When a free-standing (011) film of 8 cation layers cut from polar orthorhombic (Pca21) HfO2 (polar axis c, in-plane lattice relaxed, with areas as cut, bare, faces named by its polarization as cut) is calculated with r²SCAN+rVV10 (remark: not checked against measurements; the film left that phase as it relaxed, and what it became depends on the search), the average M–O_3c bond length on the positive polar face is 2.12 Å and the ⟨q_Bader⟩ of O_3c at the positive polar surface is -1.31 e.